Relaxed structures from a DFT study of Ba on Hf's site next to N on O's site in HfO2 (P21/c); on the O site with 3 Hf at a mean 2.08 Å

They can include metastable forms, forms that only their symmetry keeps from distorting, and reference structures, such as a clean host or a free molecule. Many lattices were held, and may come from another functional. Learned potentials proposed many of the starting structures, and made any amorphous part.

A supercell with the defect (1 Ba, 47 Hf, 1 N and 95 O atoms, charge +2, net moment 1 μB), relaxed in HSE06:
144
Lattice="-4.2489 10.3633 -5.2169 4.2489 10.3633 5.2169 11.0918 -5.1816 -5.2374" pbc="T T T"
N 8.632 7.334 -7.994
O 6.102 6.585 -7.798
O 6.49 3.691 -7.701
O 6.623 9.133 -7.719
O 8.776 6.286 -7.138
O 8.49 11.284 -7.079
O 8.477 0.877 -7.037
O 3.349 6.027 -7.04
Hf 5.103 4.978 -6.78
Hf 5.055 10.163 -6.776
Hf 2.255 7.56 -6.368
Hf 7.26 2.355 -6.327
Hf 7.193 7.666 -6.285
O 8.992 3.628 -6.221
O 9.04 -1.726 -6.036
O 3.888 3.479 -5.983
O 3.922 8.636 -6.03
O 8.964 8.756 -5.94
O -1.292 8.777 -5.82
O 10.906 -3.893 -5.409
O 10.84 1.27 -5.376
O 0.655 6.4 -5.382
O 10.909 11.535 -5.354
O 5.744 1.254 -5.343
O 5.706 6.442 -5.274
O 10.908 6.45 -5.265
O 0.601 11.632 -5.304
O 5.695 11.61 -5.349
O 1.126 9.082 -5.156
O 6.229 3.928 -5.117
O 6.189 9.095 -5.106
O 8.068 1.748 -4.46
O 8.084 6.829 -4.531
O 8.015 12.005 -4.476
O 2.898 6.896 -4.418
O 2.909 12.084 -4.425
Hf -0.283 7.741 -4.273
Hf 4.665 2.791 -4.153
Hf 9.76 2.808 -4.151
Hf 9.649 13.137 -4.158
Hf 4.652 13.158 -4.16
Hf 9.816 -2.456 -4.119
Hf 4.624 7.959 -4.115
Hf 9.736 8.004 -4.129
Hf -0.284 13.291 -4.101
O -2.125 12.256 -4.023
Ba -2.795 9.898 -3.845
Hf 6.897 0.203 -3.723
Hf 11.991 0.222 -3.707
Hf 1.829 5.326 -3.69
Hf 6.865 5.402 -3.716
Hf 1.764 10.587 -3.718
Hf 6.838 10.563 -3.687
Hf 11.972 10.566 -3.703
Hf 6.867 15.753 -3.725
Hf 12.015 5.424 -3.638
O 8.592 4.31 -3.456
O 8.585 -0.894 -3.441
O 3.486 4.258 -3.361
O 8.519 9.418 -3.354
O 3.423 9.469 -3.411
O 8.533 14.642 -3.408
O 3.477 14.671 -3.423
O 10.4 1.375 -2.766
O 10.393 11.623 -2.76
O 5.299 1.314 -2.724
O 0.266 6.458 -2.74
O 5.286 6.498 -2.702
O 10.416 6.53 -2.713
O 0.363 9.035 -2.651
O 0.196 11.706 -2.692
O 5.276 11.674 -2.735
O 5.309 16.875 -2.742
O 5.798 -1.335 -2.528
O 0.671 3.827 -2.498
O 5.796 3.834 -2.503
O 10.876 3.867 -2.54
O 5.744 9.014 -2.503
O 10.903 9.037 -2.516
O 0.722 14.24 -2.477
O 5.785 14.178 -2.521
O 7.605 0.877 -1.847
O 2.523 6.007 -1.793
O 7.625 6.089 -1.848
O 12.738 6.085 -1.826
O 2.435 11.174 -1.791
O 7.618 11.255 -1.842
O 2.555 16.449 -1.784
O 2.48 0.877 -1.7
Hf 9.323 4.981 -1.55
Hf 4.251 15.288 -1.582
Hf 4.232 -0.197 -1.534
Hf 4.245 4.945 -1.506
Hf -0.928 4.953 -1.516
Hf 9.321 10.14 -1.542
Hf 4.206 10.154 -1.527
Hf -0.921 15.337 -1.511
Hf -0.681 10.188 -1.324
Hf 1.27 2.42 -1.127
Hf 6.455 2.374 -1.118
Hf 11.506 2.383 -1.118
Hf 1.357 7.487 -1.082
Hf 6.435 7.562 -1.088
Hf 11.556 7.573 -1.08
Hf 6.459 12.731 -1.079
Hf 1.279 17.905 -1.125
Hf 1.367 12.772 -1.045
O 8.148 3.457 -0.833
O 13.089 3.547 -0.795
O 3.012 8.638 -0.826
O 8.12 8.684 -0.76
O 3.078 13.806 -0.826
O 3.063 3.421 -0.727
O 4.879 6.446 -0.102
O 9.986 6.447 -0.126
O 4.877 11.622 -0.124
O 0.001 19.23 -0.112
O 0.274 3.917 0.132
O 10.423 3.925 0.091
O 5.424 3.968 0.104
O 0.286 9.099 0.111
O 5.326 9.119 0.103
O 10.463 9.109 0.089
O 0.246 14.24 0.129
O 5.368 14.285 0.106
O 2.06 6.907 0.761
O 7.198 6.907 0.788
O 12.317 6.882 0.784
O 7.198 12.048 0.81
O 2.105 12.091 0.813
O 2.042 17.43 0.913
Hf 3.788 7.996 1.07
Hf 8.91 7.996 1.074
Hf 3.808 13.165 1.074
Hf 6.046 5.45 1.537
Hf 6 10.566 1.539
O 2.701 4.414 1.776
O 2.61 9.481 1.826
O 2.643 14.719 1.775
O 7.69 9.445 1.892
O 4.463 6.543 2.495
O 4.464 11.702 2.47
O 4.942 9.039 2.691
Hf 3.335 10.141 3.704
